DFT results

| formula | system | theory | remark | result |
|---|---|---|---|---|
| Si(111), with one H on each top Si atom | etch step (*Si)GeH2Cl + HF(g) → *SiH + GeH2ClF(g) (HF breaking the last Ge-Si back bond), 1.15 nm² cell | HSE06-D3(BJ)//r2SCAN+rVV10 | its k-points omit Γ, so the gap may be too wide | theoretical thin-slab bandgap (before the etch step, surface states included) 1.85 eV; highest occupied level of the slab relative to the vacuum level before reaction -5.58 eV; lowest unoccupied level of the slab relative to the vacuum level before reaction -3.72 eV; theoretical thin-slab bandgap (transition state, surface states included) 1.85 eV; theoretical electronic band gap of the thin slab model at the end of the step, including surface states, with any evolved gas removed 1.85 eV; highest occupied orbital energy ε_HOMO of the slab relative to E_vac (post-step, any volatile product removed) -5.27 eV |
| a-SiO2 with 4.1 surface OH sites per nm² | etch step (*O)3SiF + H2O(g) + H2O(g) → (*O)2SiF(OH) + *OH + H2O(g) (H2O breaking the Si-O back bond, with a second H2O as the proton's relay), reacting Si: initial d(Si-F) = 1.58 Å, d(Si-O) = 1.60, 1.61, 1.63 Å, 1.61 Å bond broken, 1.45 nm² supercell | HSE06-D3(BJ)//r2SCAN+rVV10 | one patch of a glass that a learned potential made; one site of one small amorphous model; the reference surface relaxed to a lower form; the surface is metastable, as it has a lower form | theoretical thin-slab bandgap (before the etch step, surface states included) 7.32 eV; highest occupied level of the slab relative to the vacuum level before reaction -9.17 eV; lowest unoccupied level of the slab relative to the vacuum level before reaction -1.84 eV |